| compound | system | functional | remark | result |
|---|---|---|---|---|
| isolated neutral Ge–Pb atom pair | different orbitals for different spins, lowest state found | scalar-relativistic r²SCAN | spin-contaminated, so the true ground state's may differ | N_α − N_β at R = 0.4 Å 0.00; N_α − N_β at R = 0.45 Å 0.00 |
| isolated neutral Xe–Pt atom pair | different orbitals for different spins, lowest state found | scalar-relativistic r²SCAN | - | N_α − N_β at R = 1 Å 0.00; N_α − N_β at R = 1.1 Å 0.00; N_α − N_β at R = 1.2 Å 0.00; N_α − N_β at R = 1.3 Å 0.00; N_α − N_β at R = 1.4 Å 0.00; N_α − N_β at R = 1.5 Å 0.00 |
| isolated neutral Ti–Hg atom pair | different orbitals for different spins, lowest state found | scalar-relativistic CCSD(T) | unlike r2SCAN's | N_α − N_β at R = 2.6 Å 2 |
| isolated neutral Al–Cu atom pair | different orbitals for different spins, lowest state found | scalar-relativistic r²SCAN | - | N_α − N_β at R = 0.5 Å 2; N_α − N_β at R = 0.6 Å 2; N_α − N_β at R = 0.7 Å 4; N_α − N_β at R = 0.9 Å 2; N_α − N_β at R = 1 Å 2; N_α − N_β at R = 1.1 Å 2 |